compound; space group; case; functional; result
monoclinic Ta3RuSe8; #8; neutral interstitial tantalum, 24-atom cell; r2SCAN meta-GGA; average DOS within approximately ±0.4 eV of the Fermi level 0.382 states/eV per atom
hexagonal SrCuAs; #194; substitutional zinc on the copper site, 1 in 8; DFT (PBEsol); average DOS within approximately ±0.4 eV of the Fermi level 0.301 states/eV per atom
orthorhombic Ta2MoN3; #26; neutral nitrogen-site vacancy (next to 5 Ta), 24-atom cell; HSE06 hybrid DFT; average DOS within approximately ±0.4 eV of the Fermi level 0.403 states/eV per atom
hexagonal Sr2Ag3In6; #189; -; r2SCAN meta-GGA; average DOS within approximately ±0.4 eV of the Fermi level 0.375 states/eV per atom
tetragonal YSc3Cu4; #123; neutral antisite yttrium on the scandium sublattice (site 1 of 3), 32-atom cell; r²SCAN+SOC; average DOS within approximately ±0.4 eV of the Fermi level 0.673 states/eV per atom
cubic MoIr7; #225; substitutional silver on the iridium site (next to 12 Ir), 1 in 28; r2SCAN meta-GGA; average DOS within approximately ±0.4 eV of the Fermi level 0.782 states/eV per atom
cubic Laves phase TaCr2; -; -; r2SCAN meta-GGA; average DOS within approximately ±0.4 eV of the Fermi level 0.942 states/eV per atom
tetragonal ordered Ba0.5Sr1.5Zn; #99; -; DFT (PBEsol); average DOS within approximately ±0.4 eV of the Fermi level 0.898 states/eV per atom
trigonal TaNbSi3C5; #156; substitutional tungsten on the tantalum site, 1 in 4; DFT (PBEsol); average DOS within approximately ±0.4 eV of the Fermi level 0.353 states/eV per atom
Ag5Al3; I4mm; -; vdW-DF-C09; average DOS within approximately ±0.4 eV of the Fermi level 0.257 states/eV per atom
cubic ordered PuAs0.75P0.25; #221; substitutional antimony on the phosphorus site, 1 in 4; optPBE-vdW; "average DOS within approximately ±0.4 eV of the Fermi level 2.884 states/eV per atom; spin polarisation of the electronic states near the Fermi level 97.73 %; net magnetic moment of the simulation cell (spin only) 79.9 μ_B; highest spin moment of any atom 4.994 μ_B"
cubic ReO3; Pm-3m; -; HSE06 hybrid DFT; average DOS within approximately ±0.4 eV of the Fermi level 0.197 states/eV per atom